rev-vdW-DF2 predicts that V2MoS4Se2 (P-6m2) has a density of states within about 0.2 eV of the Fermi energy of 0.512 states/eV per atom, a spin polarization near EF of -38.19 % and a maximum atom-resolved spin moment of 0.676 μ_B.